Calculated properties

MACE-MPA-0 (machine-learned potential) run on rhombohedral ZrTeH2 [R3m] finished: single-crystal elastic constant C44 = 66.99 GPa, polycrystalline Poisson's ratio ν (Hill average) = 0.203, aggregate compressional wave velocity VP = 5.178 km s⁻¹, shear sound speed (polycrystalline) = 3.160 km s⁻¹, Debye temperature (elastic) = 431.0 K
PET-OMat-S (machine-learned potential) run on KTlS [P3m1] finished: single-crystal elastic constant C44 = 5.33 GPa, polycrystalline Poisson's ratio ν (Hill average) = 0.279, aggregate compressional wave velocity VP = 2.107 km s⁻¹, shear sound speed (polycrystalline) = 1.167 km s⁻¹, Debye temperature (elastic) = 119.5 K
PET-MAD-S 1.6 (machine-learned potential) run on Al3PAsSb [P3m1] finished: single-crystal elastic constant C44 = 33.45 GPa, polycrystalline Poisson's ratio ν (Hill average) = 0.264, HV (empirical estimate) = 5.440 GPa, aggregate compressional wave velocity VP = 5.641 km s⁻¹, shear sound speed (polycrystalline) = 3.193 km s⁻¹, Debye temperature (elastic) = 365.6 K
PET-MAD-S 1.6 (machine-learned potential) run on tetragonal AlAgZr2 [P4/mmm] finished: single-crystal elastic constant C44 = 70.99 GPa, polycrystalline Poisson's ratio ν (Hill average) = 0.319, aggregate compressional wave velocity VP = 4.832 km s⁻¹, shear sound speed (polycrystalline) = 2.490 km s⁻¹, Debye temperature (elastic) = 308.9 K